First-principles data

- BaSrGeSe4 in No. 11, In at the Ge position, 1 in 4: PBEsol (remark: doubtful) substitution energy 0.3 eV
- Cu3SbTe2S2 in No. 1: LDA (remark: doubtful: it includes the strain energy of another functional's geometry) enthalpy of mixing ΔH_mix from the I-42m end members Cu3SbS4 and Cu3SbTe4 11.32 meV/atom
- MgCe2Ni2(100) surface in No. 127, 7.4 Å film: PBEsol mean nearest-neighbour (NN) spacing 2.773 Å, separation of the film's two opposite outermost atomic planes 6.419 Å, min. internuclear distance 2.684 Å
- FeCo4Ni4 in I4/mmm, (001) surface, 5.2 Å film: HISS calculated band-gap energy 0.0 eV
- Ga2SeTe2 in No. 9, P at the Se position, 1 in 6: PBEsol net μ_spin per cell 0.976 μB, largest on-site spin moment 0.365 μB
- InAl3N3P in No. 156, As at the P position, 1 in 4: r2SCAN a 3.380 Å, lattice parameter c 11.30 Å, ⟨d_NN⟩ (dopant site, 4-fold coordination) 2.336 Å, volume change per atom 0.619 %
- SnBiAs3S7 in No. 8: HSE06 calculated band-gap energy 1.0 eV
- MgNb2Rh3 in No. 123: r2SCAN a 2.934 Å, lattice parameter c 10.74 Å, density ρ 9.315 g cm⁻³, mean nearest-neighbour (NN) spacing 2.725 Å, min. internuclear distance 2.708 Å
- MgIn2Ga2 in No. 127, Hg at the In position, 1 in 12: TM (remark: doubtful: it includes the strain energy of another functional's geometry) substitution energy 0.0 eV
- Bi2Si3O9 in No. 176: r2SCAN enthalpy of formation -2.4 eV/atom
- Ir2Rh(001) surface in No. 71, 4.0 Å film: HISS (remark: doubtful: it includes the strain energy of another functional's geometry) E_surf 3.4 J/m²
- Mg2ScZn in No. 139: r2SCAN volume 20 Å^3/atom